Simulation summary

With PET-OMat-S (machine-learned potential), we obtain for Ti₄IrCo [P4/mmm] a G_Hill of 74.11 GPa, a Hill-averaged Young's modulus of 191.9 GPa, a C11 of 255.7 GPa, a C12 of 116.0 GPa, a C13 of 108.5 GPa and a C33 of 228.7 GPa.
Calculations on Fe₂Pt₃Al [Cmmm] with PET-OMat-S (machine-learned potential) yield a G_Hill of 79.35 GPa, a Hill-averaged Young's modulus of 202.1 GPa, a Voigt-Reuss-Hill Poisson ratio ν_VRH of 0.274, a polycrystalline longitudinal sound velocity of 4.238 km s⁻¹, a speed of sound (shear waves, polycrystal) of 2.367 km s⁻¹ and a Debye temperature derived from elastic moduli of 324.4 K.
With PET-OMat-S (machine-learned potential), we obtain for ordered FeSi₁.₇₅Ge₀.₂₅ [Imm2] a G_Hill of 58.54 GPa, a Hill-averaged Young's modulus of 152.4 GPa, a maximum phonon frequency at Γ (simulation cell) of 484.1 1/cm, an enthalpy of mixing ΔH_mix from the P42/mnm end members FeGe₂ and FeSi₂ of 8.256 meV/atom, a Voigt-Reuss-Hill Poisson ratio ν_VRH of 0.302 and a polycrystalline longitudinal sound velocity of 6.760 km s⁻¹.
With PET-MAD-S 1.6 (machine-learned potential), we obtain for Ti₂TaAl₉ [C2/m] a G_Hill of 93.87 GPa, a Hill-averaged Young's modulus of 217.5 GPa, a Voigt-Reuss-Hill Poisson ratio ν_VRH of 0.159, a polycrystalline longitudinal sound velocity of 7.088 km s⁻¹, a speed of sound (shear waves, polycrystal) of 4.514 km s⁻¹ and a Debye temperature derived from elastic moduli of 591.2 K.
Calculations on Y₂RuFe₃ [P6₃/mmc] with DFT (r2SCAN) (remark: doubtful) yield a G_Hill of 41.58 GPa, a Hill-averaged Young's modulus of 110.8 GPa, a C11 of 163.9 GPa, a C12 of 79.16 GPa, a C13 of 78.15 GPa and a C33 of 194.6 GPa.
With PET-OMat-S+D3(BJ) (machine-learned potential), we obtain for Sb4TeSe5 [Cm] a G_Hill of 16.01 GPa, a Hill-averaged Young's modulus of 41.05 GPa, a maximum phonon frequency at Γ (simulation cell) of 199.7 1/cm, an enthalpy of mixing ΔH_mix from the R3̄m end members Sb₂Te₃ and Sb₂Se₃ of -3.275 meV/atom and a Voigt-Reuss-Hill Poisson ratio ν_VRH of 0.282.
With DFT (PBEsol), we obtain for MgY₂S₃ [P3̄m1] a G_Hill of 48.32 GPa, a Hill-averaged Young's modulus of 123.0 GPa, a C11 of 147.4 GPa, a C12 of 51.56 GPa, a C13 of 68.82 GPa and a C33 of 136.5 GPa.
With PET-OMAD-S+D3(BJ) (machine-learned potential), we obtain for TaMoReS₆ [Cm] a G_Hill of 45.97 GPa, a Hill-averaged Young's modulus of 114.0 GPa and a Voigt-Reuss-Hill Poisson ratio ν_VRH of 0.240.
Calculations on Hg₂MgBe₂Se₃Te₂ [Cm] with PET-OMat-S (machine-learned potential) yield a G_Hill of 19.24 GPa, a Hill-averaged Young's modulus of 50.57 GPa, a maximum phonon frequency at Γ (simulation cell) of 469.6 1/cm, an enthalpy of mixing ΔH_mix from the Cm end members Hg₂Be₃Se₃Te₂ and Hg₂Mg₃Se₃Te₂ of 38.22 meV/atom, a Voigt-Reuss-Hill Poisson ratio ν_VRH of 0.314 and a polycrystalline longitudinal sound velocity of 3.464 km s⁻¹.
Calculations on Cu2Au3Sn [P1] with PET-OMAD-S (machine-learned potential) yield a G_Hill of 18.19 GPa, a Hill-averaged Young's modulus of 51.99 GPa, a maximum phonon frequency at Γ (simulation cell) of 216.2 1/cm, a Voigt-Reuss-Hill Poisson ratio ν_VRH of 0.429, a polycrystalline longitudinal sound velocity of 3.195 km s⁻¹ and a speed of sound (shear waves, polycrystal) of 1.128 km s⁻¹.
Calculations on ordered Ba₀.₂₅Ca₀.₇₅ZnSn [C2/m] with PET-OMat-S (machine-learned potential) yield a G_Hill of 27.46 GPa, a Hill-averaged Young's modulus of 66.61 GPa, a maximum phonon frequency at Γ (simulation cell) of 193.9 1/cm, a Voigt-Reuss-Hill Poisson ratio ν_VRH of 0.213, a polycrystalline longitudinal sound velocity of 3.831 km s⁻¹ and a speed of sound (shear waves, polycrystal) of 2.314 km s⁻¹.
Calculations on In2Ga4Te3SSe2 [Cm] with PET-OMat-S+D3(BJ) (machine-learned potential) yield a G_Hill of 12.78 GPa, a Hill-averaged Young's modulus of 32.33 GPa, a maximum phonon frequency at Γ (simulation cell) of 292.8 1/cm, an enthalpy of mixing ΔH_mix from the Cm end members InGa₂Te₂Se and InGa₂S₂Se of 13.96 meV/atom and a Voigt-Reuss-Hill Poisson ratio ν_VRH of 0.265.
Calculations on In₃Al₂Ga₂P₂As₅ [Cm] with DFT (PBEsol) yield a G_Hill of 35.87 GPa, a Hill-averaged Young's modulus of 91.28 GPa, a maximum phonon frequency at Γ (simulation cell) of 415.6 1/cm, an enthalpy of mixing ΔH_mix from the Cm end members In₃Al₄P₂As₅ and In₃Ga₄P₂As₅ of -0.216 meV/atom, a Voigt-Reuss-Hill Poisson ratio ν_VRH of 0.272 and an empirically estimated Vickers hardness of 5.416 GPa.
With DFT (PBEsol), we obtain for Y₂S₂Te [Immm] (remark: doubtful: it relaxed to a cell whose proportions differ from the given one's by over 8%) a G_Hill of 23.30 GPa, a Hill-averaged Young's modulus of 60.44 GPa, a Voigt-Reuss-Hill Poisson ratio ν_VRH of 0.297, a polycrystalline longitudinal sound velocity of 4.376 km s⁻¹, a speed of sound (shear waves, polycrystal) of 2.352 km s⁻¹ and a Debye temperature derived from elastic moduli of 254.1 K.
With MACE-MPA-0 (machine-learned potential), we obtain for Ga₃FeN₄ [P4̄3m] (remark: not the ground state) a G_Hill of 74.06 GPa, a Hill-averaged Young's modulus of 189.7 GPa, a maximum phonon frequency at Γ (simulation cell) of 578.8 1/cm, an enthalpy of mixing ΔH_mix from the F4̄3m end members GaN and FeN of 171.9 meV/atom, a Voigt-Reuss-Hill Poisson ratio ν_VRH of 0.281 and a polycrystalline longitudinal sound velocity of 6.563 km s⁻¹.
With DFT (PBEsol), we obtain for NaAgZnSnS₄ [I4̄] a G_Hill of 14.81 GPa, a Hill-averaged Young's modulus of 40.55 GPa, a maximum phonon frequency at Γ (simulation cell) of 336.0 1/cm, an enthalpy of mixing ΔH_mix from the I4̄2m end members Ag₂ZnSnS₄ and Na₂ZnSnS₄ of 1.206 meV/atom, a Voigt-Reuss-Hill Poisson ratio ν_VRH of 0.369 and a polycrystalline longitudinal sound velocity of 4.238 km s⁻¹.
With PET-OMat-S (machine-learned potential), we obtain for TaTi₃Mo₅ [Cm] a G_Hill of 37.48 GPa, a Hill-averaged Young's modulus of 105.2 GPa, a maximum phonon frequency at Γ (simulation cell) of 257.8 1/cm, an enthalpy of mixing ΔH_mix from the Fmmm end members Ti₄Mo₅ and Ta₄Mo₅ of 2.287 meV/atom, a Voigt-Reuss-Hill Poisson ratio ν_VRH of 0.403 and a polycrystalline longitudinal sound velocity of 5.016 km s⁻¹.
With MACE-MPA-0 (machine-learned potential), we obtain for ordered GaP₀.₁₂₅As₀.₇₅Sb₀.₁₂₅ [Cm] a G_Hill of 32.24 GPa, a Hill-averaged Young's modulus of 82.46 GPa, a Voigt-Reuss-Hill Poisson ratio ν_VRH of 0.279 and an empirically estimated Vickers hardness of 4.869 GPa.
Calculations on MgHg4Se5 [I-4m2] with PET-MAD-S 1.6+D3(BJ) (machine-learned potential) yield a G_Hill of 12.69 GPa, a Hill-averaged Young's modulus of 35.00 GPa, a C11 of 70.42 GPa, a C12 of 31.44 GPa, a C13 of 44.25 GPa and a C33 of 55.66 GPa.
With hybrid DFT (HSE06), we obtain for Cs₂K₂CdAs₂ [R3̄m] a G_Hill of 5.75 GPa, a Hill-averaged Young's modulus of 15.13 GPa, a C11 of 22.72 GPa, a C12 of 7.70 GPa, a C13 of 8.11 GPa and a C33 of 30.27 GPa.
Calculations on CsFeI2Br [C2/m] with DFT (PBEsol) yield a G_Hill of 3.28 GPa, a Hill-averaged Young's modulus of 8.67 GPa, a maximum phonon frequency at Γ (simulation cell) of 259.0 1/cm, a largest on-site spin moment of 3.272 Bohr magnetons, a Voigt-Reuss-Hill Poisson ratio ν_VRH of 0.321 and a polycrystalline longitudinal sound velocity of 1.687 km s⁻¹.
With MACE-MPA-0 (machine-learned potential), we obtain for WCo8 [I4/mmm] a G_Hill of 115.6 GPa, a Hill-averaged Young's modulus of 294.9 GPa, a C11 of 397.7 GPa, a C12 of 89.69 GPa, a C13 of 169.5 GPa and a C33 of 320.8 GPa.
Calculations on TaWGe [P6̄2m] with PET-MAD-S 1.6 (machine-learned potential) yield a G_Hill of 102.8 GPa, a Hill-averaged Young's modulus of 266.0 GPa, a C11 of 362.9 GPa, a C12 of 164.8 GPa, a C13 of 146.4 GPa and a C33 of 306.8 GPa.
With DFT (PBEsol), we obtain for Ag2SnS2Se [Cmc21] a G_Hill of 13.54 GPa, a Hill-averaged Young's modulus of 37.64 GPa, a Voigt-Reuss-Hill Poisson ratio ν_VRH of 0.390, a polycrystalline longitudinal sound velocity of 3.740 km s⁻¹, a speed of sound (shear waves, polycrystal) of 1.589 km s⁻¹ and a Debye temperature derived from elastic moduli of 183.8 K.